First-principles data

According to DFT (r2SCAN), YRuSn2 (Cmcm, #63) has a number of electrons in occupied 4d states per Y atom of 2.1, an occupied Y 4d band centre relative to E_F of -2.46 eV, a number of electrons in occupied 4d states per Ru atom of 7.6, an occupied Ru 4d band centre relative to E_F of -1.95 eV, a number of electrons in occupied 5s states per Sn atom of 1.3 and an occupied Sn 5s band centre relative to E_F of -7.93 eV.
According to DFT (r2SCAN), Y3GaAl2 (P-3m1, #164) has a number of electrons in occupied 3p states per Al atom of 2.1 and an occupied Al 3p band centre relative to E_F of -2.29 eV.
At the r²SCAN+rVV10 level, C7H5Br2NO (P212121) shows a number of electrons in occupied 2p states per N atom of 3.8, a mean energy of the filled nitrogen 2p states measured from the valence band edge of -5.44 eV, a number of electrons in occupied 4p states per Br atom of 5.0 and a mean energy of the filled bromine 4p states measured from the valence band edge of -2.02 eV.
At the DFT (r2SCAN) level, BaPd2Cu3 (P6/mmm, #191) shows a number of electrons in occupied 5p states per Ba atom of 6.0, an occupied Ba 5p band centre relative to E_F of -13.23 eV, a number of electrons in occupied 4d states per Pd atom of 9.6, an occupied Pd 4d band centre relative to E_F of -2.73 eV, a number of electrons in occupied 3d states per Cu atom of 9.8 and an occupied Cu 3d band centre relative to E_F of -2.58 eV.
At the r²SCAN+rVV10 level, (O2)Zn2F6 (P2/c) shows a number of electrons in occupied 3d states per Zn atom of 9.8, an occupied Zn 3d band centre relative to E_F of -4.12 eV, a number of electrons in occupied 2p states per O atom of 3.4, an occupied O 2p band centre relative to E_F of -7.02 eV, a number of electrons in occupied 2p states per F atom of 5.6 and an occupied F 2p band centre relative to E_F of -2.39 eV.
According to r²SCAN+rVV10, LaCmO2Br2 (P4mm, #99) has a number of electrons in occupied 5f states per curium atom of 7.1, a mean energy of filled Cm 5f states referenced to the top of the valence band of -0.78 eV, a number of electrons in occupied 2p states per O atom of 4.7, a mean energy of the filled oxygen 2p states measured from the valence band edge of -1.89 eV, a number of electrons in occupied 4p states per Br atom of 5.4 and a mean energy of the filled bromine 4p states measured from the valence band edge of -1.76 eV.
According to DFT (r2SCAN), Nb4C2SbAs (P-6m2) has a number of electrons in occupied 4d states per Nb atom of 4.1, an occupied Nb 4d band centre relative to E_F of -3.58 eV, a number of electrons in occupied 2p states per C atom of 3.2, an occupied C 2p band centre relative to E_F of -4.66 eV, a number of electrons in occupied 5s states per Sb atom of 1.5 and an occupied Sb 5s band centre relative to E_F of -10.30 eV.
According to DFT (r2SCAN), La5Pd5Ag2 (C2/m, #12) has a number of electrons in occupied 5d states per La atom of 2.1, an occupied La 5d band centre relative to E_F of -2.18 eV, a number of electrons in occupied 4f states per La atom of 0.2, an occupied La 4f band centre relative to E_F of -2.26 eV, a number of electrons in occupied 4d states per Pd atom of 9.3 and an occupied Pd 4d band centre relative to E_F of -3.22 eV.
According to DFT (r2SCAN), CuCoTe4 (C2/m, #12) has a number of electrons in occupied 3d states per Cu atom of 9.7, an occupied Cu 3d band centre relative to E_F of -3.27 eV, a number of electrons in occupied 3d states per Co atom of 8.0, an occupied Co 3d band centre relative to E_F of -1.77 eV, a number of electrons in occupied 5s states per Te atom of 1.9 and an occupied Te 5s band centre relative to E_F of -11.65 eV.
According to r²SCAN+U, CuMgMn3O8 (C2/m, #12) has a number of electrons in occupied 3d states per Cu atom of 9.0, a mean energy of the filled copper 3d states measured from the valence band edge of -4.96 eV, a number of electrons in occupied 3d states per Mn atom of 4.8, a mean energy of the filled manganese 3d states measured from the valence band edge of -4.09 eV, a number of electrons in occupied 2p states per O atom of 5.0 and a mean energy of the filled oxygen 2p states measured from the valence band edge of -3.29 eV.
At the r²SCAN+rVV10 level, C12H6N2O4Pb (Pmn2_1, #31) shows a number of electrons in occupied 2p states per O atom of 4.7, a mean energy of the filled oxygen 2p states measured from the valence band edge of -3.04 eV, a number of electrons in occupied 2p states per N atom of 3.5, a mean energy of the filled nitrogen 2p states measured from the valence band edge of -4.08 eV, a number of electrons in occupied 1s states per H atom of 0.7 and a mean energy of the filled hydrogen 1s states measured from the valence band edge of -6.14 eV.
At the DFT (r2SCAN) level, Ca2Pt7CuP3 (I-4m2, #119) shows a number of electrons in occupied 5d states per Pt atom of 9.0, an occupied Pt 5d band centre relative to E_F of -3.66 eV, a number of electrons in occupied 3d states per Cu atom of 9.8, an occupied Cu 3d band centre relative to E_F of -1.92 eV, a number of electrons in occupied 3p states per P atom of 3.8 and an occupied P 3p band centre relative to E_F of -5.01 eV.
According to DFT (r2SCAN), Ba2NiPt3Sn4 (P-4m2, #115) has a number of electrons in occupied 5s states per Sn atom of 1.5, an occupied Sn 5s band centre relative to E_F of -7.52 eV, a number of electrons in occupied 5p states per Sn atom of 2.9 and an occupied Sn 5p band centre relative to E_F of -2.99 eV.
According to DFT (r2SCAN), Fe2Ni3Rh4 (C2/m, #12) has a number of electrons in occupied 3d states per Fe atom of 6.5, an occupied Fe 3d band centre relative to E_F of -3.40 eV, a number of electrons in occupied 3d states per Ni atom of 8.7, an occupied Ni 3d band centre relative to E_F of -2.13 eV, a number of electrons in occupied 4d states per Rh atom of 8.3 and an occupied Rh 4d band centre relative to E_F of -2.90 eV.
At the DFT (r2SCAN) level, NiPd4ZnGa2 (P4/mmm, #123) shows a number of electrons in occupied 4s states per Ga atom of 1.2, an occupied Ga 4s band centre relative to E_F of -7.43 eV, a number of electrons in occupied 4p states per Ga atom of 2.4 and an occupied Ga 4p band centre relative to E_F of -4.01 eV.
At the DFT (r2SCAN) level, LaNiBN (P4/nmm, #129) shows a number of electrons in occupied 5d states per La atom of 1.8, an occupied La 5d band centre relative to E_F of -3.42 eV, a number of electrons in occupied 4f states per La atom of 0.2, an occupied La 4f band centre relative to E_F of -2.90 eV, a number of electrons in occupied 3d states per Ni atom of 8.8 and an occupied Ni 3d band centre relative to E_F of -2.50 eV.
At the r²SCAN+rVV10 level, C16H17BrO4 (P2_1, #4) shows a number of electrons in occupied 2p states per C atom of 2.7, a mean energy of the filled carbon 2p states measured from the valence band edge of -4.93 eV, a number of electrons in occupied 1s states per H atom of 0.7, a mean energy of the filled hydrogen 1s states measured from the valence band edge of -5.22 eV, a number of electrons in occupied 2p states per O atom of 4.5 and a mean energy of the filled oxygen 2p states measured from the valence band edge of -4.00 eV.
According to r²SCAN+rVV10, In2Ga3Bi2 (C2/m, #12) has a number of electrons in occupied 6s states per Bi atom of 1.7, an occupied Bi 6s band centre relative to E_F of -10.64 eV, a number of electrons in occupied 6p states per Bi atom of 3.0 and an occupied Bi 6p band centre relative to E_F of -2.83 eV.
At the DFT (r2SCAN) level, Ca2Ni3GaAs4 (P-4m2, #115) shows a number of electrons in occupied 3d states per Ni atom of 8.9, an occupied Ni 3d band centre relative to E_F of -2.09 eV, a number of electrons in occupied 4s states per Ga atom of 1.2, an occupied Ga 4s band centre relative to E_F of -7.68 eV, a number of electrons in occupied 4p states per Ga atom of 2.2 and a number of electrons in occupied 4s states per As atom of 1.7.
According to DFT (r2SCAN), Ca3Co2Ga7 (Cmmm, #65) has a number of electrons in occupied 3d states per Co atom of 8.0, an occupied Co 3d band centre relative to E_F of -2.17 eV, a number of electrons in occupied 4s states per Ga atom of 1.3, an occupied Ga 4s band centre relative to E_F of -6.39 eV, a number of electrons in occupied 4p states per Ga atom of 2.4 and an occupied Ga 4p band centre relative to E_F of -2.87 eV.
At the DFT (r2SCAN) level, La2LuSi2 (P4/mbm, #127) shows a number of electrons in occupied 4f states per Lu atom of 14, an occupied Lu 4f band centre relative to E_F of -5.55 eV, a number of electrons in occupied 3p states per Si atom of 3.0 and an occupied Si 3p band centre relative to E_F of -2.24 eV.
At the DFT (r2SCAN) level, Sr3GaAl (Pmmn, #59) shows a number of electrons in occupied 4s states per Ga atom of 1.3, an occupied Ga 4s band centre relative to E_F of -6.05 eV, a number of electrons in occupied 4p states per Ga atom of 3.1, an occupied Ga 4p band centre relative to E_F of -1.65 eV, a number of electrons in occupied 3p states per Al atom of 2.9 and an occupied Al 3p band centre relative to E_F of -1.65 eV.
According to DFT (r2SCAN), MoMn2PtN (P4/mmm) has a number of electrons in occupied 4d states per Mo atom of 5.1, an occupied Mo 4d band centre relative to E_F of -2.95 eV, a number of electrons in occupied 3d states per Mn atom of 5.5, an occupied Mn 3d band centre relative to E_F of -3.21 eV, a number of electrons in occupied 5d states per Pt atom of 9.0 and an occupied Pt 5d band centre relative to E_F of -3.64 eV.
According to r²SCAN+U, NiCoP4O12 (C2/c, #15) has a number of electrons in occupied 3d states per Ni atom of 8.2, a mean energy of the filled nickel 3d states measured from the valence band edge of -2.48 eV, a number of electrons in occupied 3d states per Co atom of 7.1, a mean energy of the filled cobalt 3d states measured from the valence band edge of -2.09 eV, a number of electrons in occupied 3p states per P atom of 1.1 and a mean energy of the filled phosphorus 3p states measured from the valence band edge of -6.48 eV.
At the DFT (r2SCAN) level, ScIrPdIn (F-43m) shows a number of electrons in occupied 5s states per In atom of 1.1, an occupied In 5s band centre relative to E_F of -6.68 eV, a number of electrons in occupied 5p states per In atom of 2.3 and an occupied In 5p band centre relative to E_F of -3.61 eV.
At the DFT (r2SCAN) level, Sc4Ga3Al (Pmm2, #25) shows a number of electrons in occupied 3p states per Al atom of 2.5 and an occupied Al 3p band centre relative to E_F of -2.15 eV.
According to DFT (r2SCAN), Ba2Mg4GaGe3 (P-4m2, #115) has a number of electrons in occupied 4s states per Ge atom of 1.7, an occupied Ge 4s band centre relative to E_F of -7.93 eV, a number of electrons in occupied 4p states per Ge atom of 4.1 and an occupied Ge 4p band centre relative to E_F of -1.65 eV.
According to DFT (r2SCAN), BaCaNb4O12 (P4/mmm, #123) has a number of electrons in occupied 5p states per Ba atom of 5.9, a mean energy of the filled barium 5p states measured from the valence band edge of -10.45 eV, a number of electrons in occupied 4d states per Nb atom of 2.5, a mean energy of the filled niobium 4d states measured from the valence band edge of -3.81 eV, a number of electrons in occupied 2p states per O atom of 4.9 and a mean energy of the filled oxygen 2p states measured from the valence band edge of -2.36 eV.
According to DFT (r2SCAN), CsC4O2N2H3S (C2/m) has a number of electrons in occupied 5p states per Cs atom of 6.0, a mean energy of the filled cesium 5p states measured from the valence band edge of -7.38 eV, a number of electrons in occupied 2p states per C atom of 2.3, a mean energy of the filled carbon 2p states measured from the valence band edge of -6.06 eV, a number of electrons in occupied 2p states per O atom of 4.8 and a mean energy of the filled oxygen 2p states measured from the valence band edge of -3.54 eV.
According to r²SCAN+rVV10, Ca6As2PBr3 (C2/m, #12) has a number of electrons in occupied 4s states per As atom of 1.8, a mean energy of the filled arsenic 4s states measured from the valence band edge of -9.04 eV, a number of electrons in occupied 4p states per As atom of 5.0, a mean energy of the filled arsenic 4p states measured from the valence band edge of -0.84 eV, a number of electrons in occupied 3p states per P atom of 5.0 and a mean energy of the filled phosphorus 3p states measured from the valence band edge of -1.00 eV.
According to DFT (r2SCAN), Gd3Ni13B2 (P6/mmm, #191) has a number of electrons in occupied 2p states per B atom of 2.7 and an occupied B 2p band centre relative to E_F of -4.46 eV.
According to DFT (r2SCAN), Na4PaHf3S8 (R-3m) has a number of electrons in occupied 6d states per Pa atom of 2.8, a number of electrons in occupied 5f states per Pa atom of 1.8, an occupied Pa 5f band centre relative to E_F of -1.62 eV, a number of electrons in occupied 5d states per Hf atom of 2.9, a number of electrons in occupied 3p states per S atom of 4.7 and an occupied S 3p band centre relative to E_F of -4.68 eV.